Formula, Functional, Remark, log10 of the desorption rate constant in s⁻¹ at 200 °C, log10 of the desorption rate constant in s⁻¹ at 300 °C, log10 of the desorption rate constant in s⁻¹ at 400 °C
cyclo[CH(CH2CH3)CH2CH2CH2CH2] adsorbed on Rh(211), detailed balance with unit sticking on r2SCAN+rVV10//rev-vdW-DF2, the same calculation in rev-vdW-DF2 missed its lab check on binding energies; the slab's lower magnetic state isn't used, 3.7, 6.0, 7.6